RbZnLuBr6 (P312) by HSE06 -> computed direct band gap 4.632 eV, hole eff. mass (directional harmonic avg.) 1.777 m0, VRH shear modulus G 5.63 GPa, Young's modulus (Voigt–Reuss–Hill average) 14.85 GPa, elastic tensor component C11 30.50 GPa, elastic tensor component C12 14.44 GPa
Hf4ZrS9Te (P3m1), +3% uniaxial strain along [11-20] by r2SCAN+D3(BJ) -> minimum optical phonon frequency ω_min at the Γ point (imaginary modes negative) 12.06 cm^-1